Simulation summary

Q: What does DD-PBE0 on HSE06 geometries give for a P antisite on the Ga site in gallium(III) phosphide (charge -1, spin 1/2, about C3v symmetry, nucleus: P with 1 P at 2.29 Å and 3 Ga at 2.35 to 2.36 Å, 2.29 Å from the atom with the most spin, mean of 3 alike) (remark: the isotropic part lacks core polarization)?
A: The isotropic component of the phosphorus-31 hyperfine tensor is 177 MHz and the b(³¹P) (A∥ = a + 2b) is 36.6 MHz.